Calculated properties

Crystal  Symmetry  Case  Functional  Remark  Result
wurtzite GaN with Ca on 12.5% of the cation sites and Hf on 12.5% of the cation sites  -  stress-free, one quasi-random Ga36Ca6Hf6N48 cell  DFT-PBEsol  not checked against measurements  c-axis longitudinal speed of sound under open-circuit conditions 6.36 km/s
one Mn atom on suspended single-layer 1H-MoTe2 containing one Mo vacancy  -  adsorption site, 62-atom periodic sheet  HSE06+rVV10 on r²SCAN+rVV10 geometries  -  HOMO energy relative to the vacuum level on the atom's side -4.69 eV; E_LUMO vs. vacuum level on the side with the atom -3.99 eV
Hf0.5Zr0.5O2 (monoclinic, P21/c)  -  polar-phase (001) in-plane lattice, ε_∥ = -1%, this phase in its lowest-energy epitaxial orientation, single quasirandom Hf16Zr16O64 supercell  r²SCAN+rVV10  not checked against measurements  min(a_pc, b_pc, c_pc) 4.989 Å; second-longest pseudocubic lattice parameter 5.198 Å; longest edge of the pseudocubic cell 5.301 Å
substitutional Br on one Sc site 4.8 Å below the Sc-terminated ScSi(010) surface  -  axes c < a < b, Br relaxes off the site  BEEF-vdW on rescaled rev-vdW-DF2 geometries  the same calculation in rev-vdW-DF2 missed its lab check on pure metals; run without spin, though it may be magnetic; metastable, as a structure with a displaced host atom lies lower  E_sub (Br from HBr(g) − ½H2(g), Sc to Sc(s)) 3.85 eV
Co  P63/mmc  cleavage on the (0001) plane, cut between atomic planes 1.98 Å apart  DFT-PBEsol  -  maximum atomic moment m_max at a rigid cleavage opening of 1.05 Å 1.76 μ_B; maximum atomic moment m_max at a rigid cleavage opening of 1.4 Å 1.77 μ_B; maximum atomic moment m_max at a rigid cleavage opening of 1.9 Å 1.76 μ_B; maximum atomic moment m_max at a rigid cleavage opening of 2.6 Å 1.75 μ_B; maximum atomic moment m_max at a rigid cleavage opening of 3.6 Å 1.75 μ_B; maximum local magnetic moment at large rigid separation 1.75 μ_B
gas-phase dissociation AlCl(SMe) → AlCl + SMe  -  -  r²SCAN-D4//ωB97X-D3(BJ)  not checked against measurements  BDE(0 K) 2.03 eV
a-InGaZnO (In:Ga:Zn = 1:1:4)  -  H atom (neighbours Zn at 1.57 Å (which has 3 O), In at 1.95 Å (4 O); nearest O at 2.34 and 2.54 Å) at an O vacancy holding one H (charge 0; as H on metal; the missing O was bonded to 2 In and 2 Zn; nearest metals In at 1.9 Å, In at 2.2 Å, Zn at 2.3 Å, Zn at 2.5 Å and In at 3.5 Å)  LAK on r²SCAN geometries  a learned potential made the glass; it may ionize in a larger cell; this form is never the stable one in HSE06  s-orbital spin population in the atom's PAW sphere 0.001 electrons
gas-phase reaction Ru(MeCp)2 → Ru(MeCp) + MeCp  -  -  ωB97M(2)//PBE0-D3(BJ)  not checked against measurements; far from the other functionals  reaction enthalpy at 298 K 621.6 kJ mol⁻¹
amorphous In-Zn oxide (In:Zn = 1:5)  -  O atom (neighbours Zn at 1.94 Å (which has 3 O), Zn at 2.00 Å (4 O), Zn at 2.00 Å (4 O), Zn at 2.09 Å (4 O); 2.35 Å from the defect) at an O vacancy (charge +2; the missing O was bonded to 4 Zn; nearest metals Zn at 2.0 Å, Zn at 2.4 Å, Zn at 2.4 Å, Zn at 2.5 Å and Zn at 3.2 Å)  r²SCAN ΔSCF  not checked against measurements; a learned potential made the glass; includes a lasting rearrangement of the glass; without the cell's charged background, about 0.2 eV higher per unit of positive charge  ΔBE(O 1s) relative to the O mean in the defect-free film 0.46 eV
hydroxyl-covered hexagonal La2O3(0001) bearing 10.0 OH groups per square nanometer  -  S atom (in CH3O3S; bonded to 3 O and C) of the adsorbed product of the step OH* + MeSO3H → O3SMe* + H2O, adsorbed at an areal density of 0.83/nm²  r²SCAN on r²SCAN+rVV10 geometries  one of several forms of this termination; the surface is metastable, as it has a lower form; the product may have lower forms; a little less sure, as it converged slowly  QTAIM charge of S in the presence of the core hole, including the hole's charge 2.40 e; increase in the adsorbate's Bader electron population with the core hole (an overestimate of the charge transfer) 0.12
Cl_i in a-In-Ga-Zn-O (In:Ga:Zn = 2:3:1)  -  charge -1, as a chloride ion, with Cl bonded to In at 2.47 Å, In at 2.67 Å  DFT-r2SCAN  a learned potential made the glass  maximum harmonic wavenumber ν̃_max of the defect atoms, host held fixed 274 cm-1; net Bader charge of that chlorine atom -0.65 e
bare Mo(110)  -  surface Mo atom (bonded to 10 Mo, and to C and Si of the adsorbate; 0.1 Å above the adsorbate-free surface's top heavy atom) beside reacted SiMe3(NMe2) (split into C4H12NSi (on Mo) and CH3 (on Mo)), coverage 0.89 per nm²  PBEsol ΔSCF on r²SCAN+rVV10 geometries  its lab check passed, but had no case like this; other products may be lower  Mo 3d5/2 core-level binding energy relative to E_F (calibrated against one experimental peak) 227.78 eV; Mo 3d5/2 chemical shift referenced to the substrate's own Mo 3d5/2 line -0.11 eV
gas-phase dissociative ionization e⁻ + BH2(NMe3) → BH(NMe3) + H⁺ + 2 e⁻  -  -  B2GP-PLYP-D3(BJ)//ωB97X-D3(BJ)  not checked against measurements; a ground state's spin is unsure  thermodynamic energy threshold E_thr at 0 K 17.73 eV
O + W system (two neutral atoms in free space)  -  lowest-lying state found, rV(r)/(Z_1Z_2) in atomic units  scalar-relativistic r²SCAN  not checked against measurements  φ(r = 0.5 Å) 0.0508; φ(r = 0.6 Å) 0.0331; φ(r = 0.7 Å) 0.0214
otherwise Cl-covered Si(001)-2×1  -  reaction SiH2Cl2(g) → SiHCl2* + H* (dissociative adsorption) at the two atoms of one dimer (bare Si and bare Si), 2.36 nm² cell  transition-state theory on HSE06-D3(BJ)//r²SCAN+rVV10 with a CCSD(T) cluster correction  r2SCAN+rVV10 missed its lab check on barriers  log10 of the rate constant in s⁻¹ from the adsorbed state at 800 °C 9.9; log10 of the rate constant in s⁻¹ from the adsorbed state at 1000 °C 10.3
β-Ga2O3(100) slab in vacuum (6 cation layers, bulk space group C2/m)  -  indices based on a 12.2 × 3.0 × 5.8 Å unit cell, 2×1 supercell, coverage of 2 NH3 per 35 Å² on each side  r²SCAN on r²SCAN+rVV10 geometries  not checked against measurements  surface energy σ (mean of both faces, relative to the crystal and free NH3 at 0 K) 0.1 J/m^2; energy relative to the bulk β (C2/m) phase and free NH3 at 0 K 22.0 meV per cation; mean NH3 uptake energy per molecule, relative to the adsorbate-free film (negative if downhill) -0.612 eV
Ru(0001) (clean surface)  -  reaction Ru(EtCp)2 → C14H17Ru* + H* (by C-H scission; Ru(EtCp)2 = bis(ethylcyclopentadienyl)ruthenium) at a full inhibitor layer of butylphosphonic acid (bound by BuPO3H2 → PC4H10O3* + ½ H2; 5.7 per nm²), less one molecule per cell,, 10 Pa gas pressure, 1.57 nm² cell  transition-state theory on rev-vdW-DF2//r²SCAN+rVV10  not checked against measurements; assumes that the H is carried off; the reference layer relaxed to a lower form; with estimated vibrations  log10 of the site-normalised net rate (s⁻¹) at 150 °C, parallel reactions not considered -18.1; log10 of the site-normalised net rate (s⁻¹) at 250 °C, parallel reactions not considered -15.0; log10 of the site-normalised net rate (s⁻¹) at 350 °C, parallel reactions not considered -13.0
gas-phase dissociative ionization e⁻ + WCl5(OiPr) → WCl5⁺ + OiPr + 2 e⁻  -  -  PBE0-D3(BJ)//ωB97X-D3(BJ)  not checked against measurements  thermodynamic energy threshold E_thr at 0 K 11.42 eV
atomic N adsorbed on θ-TaN(0001), with a full layer of NH in the places of the next N  -  areal density of adsorbates: 1.12 nm⁻²  r²SCAN+rVV10  not checked against measurements; an idealized termination; a bond of the surface opens  adsorption energy (negative if bound) -3.42 eV; E(adsorbate/surface) − E(surface) − ½E(N2) 1.37 eV
pristine α-Al2O3(0001)  -  C atom (bonded to 3 H and C; 2.7 Å above the adsorbate-free surface's top heavy atom) of intact adsorbed Ru(EtCp)2, adsorbed at an areal density of 0.73/nm²  r²SCAN ΔSCF on r²SCAN+rVV10 geometries  its lab check passed, but had no case like this  C 1s core-level binding energy (CLBE, from the surface's pre-adsorption vacuum level, aligned to one measured peak) 290.68 eV
acid hydrolysis of the Si–N bond in the silicon nitride cluster model Si(NH2)2(OH)-NH2 by H3O⁺ in aqueous solution  -  3 added explicit waters, c(etchant) = 1 mol/L, along the associative path  r²SCAN-D4/SMD//B3LYP-D4  this method missed its lab check; ωB97M-V's Si-N barriers are far below those from measured etch rates  overall free-energy barrier ΔG‡ (25 °C, largest climb from the reactants or any earlier minimum) 34.2 kJ mol⁻¹; common logarithm of the transition-state theory (TST) rate per bond per second in 1 molar etchant at 25 °C 6.8
S transport along the Σ9 (221) symmetric [1-10]-tilt grain boundary in face-centered cubic Ag  -  -  DFT-r2SCAN  this method missed its lab check  energy of substitutional S relative to the lowest-energy S configuration there 0.00 eV; E(S_Ag + V_Ag pair) − E(most stable S state there) 0.29 eV; ΔE_int for S (interstitial or interstitialcy, relative to the most stable S state there) 0.18 eV
Cu(111) + 4.6 Cl nm⁻² (terrace)  -  etch step *CuCl + *Cl → CuCl2(g) (the Cu is an adatom, and takes Cl from the terrace), A = 0.88 nm² per surface cell  RPBE//r²SCAN+rVV10  not checked against measurements; its electronic state is in doubt; the open-shell product is less sure  highest overall barrier between any state and a later state, with the desorption step counted 1.78 eV
D022 Al3V  -  at the r2SCAN equilibrium geometry  HSE06 + Boltzmann transport with a constant mean free path  the same calculation in r2SCAN missed its lab check; its Fermi surface is small, so slight doping could change this greatly; the mean Hall coefficient's sign depends on the scattering that is assumed  ordinary low-field Hall coefficient R_H for B ∥ a at 295 K (negative for electrons) -33.4 ×10⁻¹⁰ m³/C; low-field ordinary Hall coefficient R_H at 295 K for B ∥ c 84.2 ×10⁻¹⁰ m³/C; ordinary R_H at 295 K (low-field limit, directional average, negative if electron-like) 5.83 ×10⁻¹⁰ m³/C